DFT results

At the r2SCAN level, AuRhCeSi (Cmcm) shows a net moment of 0.00 μB per atom.
At the r2SCAN level, Sc3ZrCo2Ga2 (Pn-3m) shows a density of 5.72 g/cm³, an energy above competing phases of 34 meV/atom, a cohesive energy of 4.61 eV/atom and a states at Fermi level of 0.34 per eV per atom.
According to the study of a defect (r2SCAN, against HSE06's band edges), H_{i} in Be4ZnPoTe4 (R3m) has a defect's formation energy in mid-gap, under the growth that favours it of 1.44 eV.
According to r2SCAN, K3Na9BiNb3O16 (R3m) has an energy of formation of -2.14 eV per atom.
At the HSE06 level, AmF2 (Pnma) shows a theoretical band gap of 1.67 eV.
According to HSE06, RbIn9As8Te2 (P42/mmc) has a theoretical least direct gap of 0.55 eV.
At the evGW0 from r2SCAN level, SnMgS2 (Pnma) shows a least direct gap by evGW0 of 3.23 eV.
According to r2SCAN, BaHfP2O8 (C2/m) has an energy of formation of -3.10 eV per atom.